{"compound": "Ti6CN5", "space_group": "P-6m2", "method": "HSE", "remark": "doubtful", "net magnetization [μ_B/atom]": 0.29}
{"compound": "LiNiAl2", "space_group": "Fm-3m", "system": "on the lattice of LiPtAl2", "method": "r2SCAN+rVV10", "net magnetization [μ_B/atom]": 0.00}
{"compound": "Gd3CoSn", "space_group": "Pm-3m", "method": "GGA-PBEsol", "net magnetization [μ_B/atom]": 4.31}
{"compound": "NaFeTiS4", "space_group": "Cm", "system": "at 2.5 GPa", "method": "r²SCAN", "remark": "doubtful: the cell isn't fully relaxed", "net magnetization [μ_B/atom]": 0.14}
{"compound": "CsVS2", "space_group": "C2/c", "system": "on the lattice of CsVSe2", "method": "r²SCAN", "net magnetization [μ_B/atom]": 0.50}
{"compound": "MnNi4", "space_group": "I4/m", "method": "WC", "net magnetization [μ_B/atom]": 1.11, "measured": "Ni0.8Mn0.2 (alloy): saturation moment per atom = 0.43 μB (96 K, at elevated temperature, not extrapolated to 0 K, magnetization)"}
{"compound": "MnCoPtNi", "space_group": "Pmmm", "system": "+1.5% biaxial strain in the (001) plane", "method": "GGA-PBEsol", "net magnetization [μ_B/atom]": 1.11}
{"compound": "AgPtNiZn", "space_group": "I-4m2", "system": "on the lattice of MgPtNiZn", "method": "rSCAN", "net magnetization [μ_B/atom]": 0.01}
{"compound": "Ba2MnTeO6", "space_group": "Fm-3m", "system": "+1.5% biaxial strain in the (001) plane, other dimensions held", "method": "r2SCAN+rVV10", "remark": "not the ground state", "net magnetization [μ_B/atom]": 0.50}
{"compound": "Co2NiRu5", "space_group": "I4/mmm", "method": "WC", "net magnetization [μ_B/atom]": 0.20}
{"compound": "MgMnC2O6", "space_group": "R-3", "system": "-1.5% biaxial strain in the (10-10) plane", "method": "DFT-LDA", "net magnetization [μ_B/atom]": 0.50}
{"compound": "CrTiSi3C5", "space_group": "P3m1", "method": "OFR2", "net magnetization [μ_B/atom]": 0.20}
{"compound": "Ni5Pd", "space_group": "R32", "method": "GGA-PBEsol", "net magnetization [μ_B/atom]": 0.60}
{"compound": "NiCoS2", "space_group": "P-4m2", "system": "+0.5% uniaxial strain along [100]", "method": "mBEEF", "net magnetization [μ_B/atom]": 0.06}
{"compound": "PbFe2S4", "space_group": "I4/m", "method": "LDA+U", "net magnetization [μ_B/atom]": 0.00}
{"compound": "WNbFe", "space_group": "Imma", "method": "DFT-LDA", "net magnetization [μ_B/atom]": 0.39}